extra H2O (molecular or dissociated to form two hydroxyls) in amorphous InGaZnO$_{4}$, mean over near-void sites by HISS (remark: a learned potential made the glass; not checked against measurements, and a related check on crystals missed) → E(2 OH) − E(intact molecule) -0.40 eV